Q: What does r2SCAN give for Sc5Pd4Zn [P4/mmm]?
A: The ε″ (interband, 0.5 eV) is 38, the ε″ (interband, 0.75 eV) is 19, the ε″ (interband, 1 eV) is 20, the ε″ (interband, 1.25 eV) is 12, the ε″ (interband, 1.5 eV) is 10 and the ε″ (interband, 2 eV) is 6.1.

Q: What does r2SCAN give for Y2RuGaC [P4/mmm]?
A: The mean ε2 over 800–2500 nm (interband only, no Drude term) is 21.

Q: What does r2SCAN give for CaTa4N6 [#63]?
A: The calcium electric field gradient (Vzz) is 2.01 ×10²¹ V/m², the η of the EFG at Ca is 0.29, the abs(CQ) for Ca is 1.99 MHz and the frequency of the uppermost Ca NQR line is 0.422 MHz.

Task: estimate the r²SCAN+rVV10 result for Te7O6F30 [P-1].
Answer: cell volume per atom 13 Å³ per atom